Simulation summary

crystal  system  theory  remark  energy of the transition state less that on the clean surface, both relative to the gas [eV]
reaction Co(iPr-dad)2* → Co(CH3CH(CH3)NCHCNCH(CH3)CH3)(iPr-dad)* + H* on Si-terminated CoSi2(111) precovered with 6.1 H per nm²  1.49 nm² cell, iPr-dad: 1,4-diisopropyl-1,4-diazabutadiene  RPBE//rev-vdW-DF2  -  0.44
the reaction chd* → cyclo[CH2CHCHCHCHCH]* + H* on Ir(111) precovered with 1.9 (Cp) per nm²  1.61 nm² cell, chd: 1,3-cyclohexadiene  RPBE//rev-vdW-DF2  the layer has a lower arrangement that the search missed; the clean surface's cell may differ in width  0.82
dissociation of adsorbed CH3OH into adsorbed CH2OH and H on Mo(321) with 1.2 preadsorbed ethylbenzene molecules per nm²  1.67 nm² cell, PhEt: ethylbenzene  r2SCAN+rVV10//rev-vdW-DF2  the same calculation in rev-vdW-DF2 missed its lab check on clean surfaces' barriers; the clean surface's cell may differ in width  0.13
reaction Ru(PhEt)(chd)* → Ru(cyclo[CH2CHCHCHCHCH])(PhEt)* + H* on Ru(10-15) precovered with 11.8 H per nm²  1.69 nm² cell, PhEt: ethylbenzene, chd: 1,3-cyclohexadiene  r2SCAN+rVV10//rev-vdW-DF2  the same calculation in rev-vdW-DF2 missed its lab check on clean surfaces' barriers; the barrier may be too low, as DFT didn't follow the whole path  1.83